| compound | space group | case | theory | remark | result |
|---|---|---|---|---|---|
| hexagonal Hf₃InB₄ | P6̄m2 | - | r2SCAN, with faces that a learned potential relaxed and DFT didn't | - | nanoparticle formation energy ΔEf at a size of 5 nm, using slab models relaxed only with a machine-learned interatomic potential -0.631 eV/atom |
| fluorite-type AuIn₂ | - | Hᵢ center | r²SCAN | sensitive to the k-mesh | binding energy Eb of one inserted H atom -0.99 eV |
| orthorhombic PrAlO₃ | Pbcm | (111) surface plane | r²SCAN | - | E_surf 0.8 J m⁻² |
| Cs2HgSiTe4 | P-1 | - | r2SCAN+rVV10 | - | Wulff-averaged surface energy 0.20 J m⁻²; relative area of the most exposed facet family in the Wulff construction 34 %; flatness of the crystal's equilibrium form 1.25; elongation ratio of the Wulff shape 1.89; Wulff shape sphericity Ψ 0.83; formation energy ΔEf for a 5 nm crystallite -0.601 eV/atom |
| orthorhombic Pt₆SnBi | Cmcm | - | r²SCAN | - | cell volume per atom 17 A^3/atom |
| tetragonal Mn₂Fe | I4/mmm | - | r²SCAN | - | density 6.78 g/cm³; energy above the convex hull of competing phases 78 meV/atom; E_coh per atom 3.63 eV/atom; N(EF) 0.54 per eV per atom |
| Cu2BeSiTeSe3 | Pc | carriers: holes | HSE06 with spin-orbit coupling where it matters, at 300 K | - | hole density-of-states effective mass (HSE06) 0.51 m_0 |
| trigonal Mn₂Cr₅SbO₁₂ | P3̄m1 | - | r²SCAN | - | formation energy from the elements -2.2 eV/atom |
| AgMgZnF5 | C2/c | - | r²SCAN | - | density 4.62 g/cm³; energy above the convex hull of competing phases 64 meV/atom; E_coh per atom 3.93 eV/atom |
| tetragonal YAsO₄ | P4/nbm | - | HSE06 with spin-orbit coupling where it matters, at 300 K | - | n-type DOS effective mass md* at the HSE06 level 0.71 m_0 |
| monoclinic HgCd₃Nb₄O₁₄ | C2 | - | r²SCAN | - | G 54 GPa; modulus of elasticity 142 GPa |
| MgThO3 | Pnma | (301) surface | r²SCAN | - | E_surf 1.4 J m⁻² |